{"compound": "bare Ir(111)", "system": "ordered monolayer of the alcohol C12H26O (R-OH → RO* + ½ H2, R = dodecyl), 3.93 molecules per nm², 1 per cell", "method": "r2SCAN+rVV10 on rev-vdW-DF2 geometries", "remark": "not checked against measurements; a thicker slab probably binds a little more strongly", "reaction energy per molecule relative to the uncoated surface and gas-phase molecules (negative = favorable) [eV]": -1.11}